First-principles data

We ran LDA on Ge-doped monoclinic ZrO2 (P21/c) with 6.25% of cation sites substituted (on a (001) polar-phase template at 0% epitaxial strain, in its own energetically favored orientation, one Zr30Ge2O64 quasirandom configuration) (remark: not checked against measurements) and found that its energy above the polar Pca2_1 film is -23.2 meV per formula unit.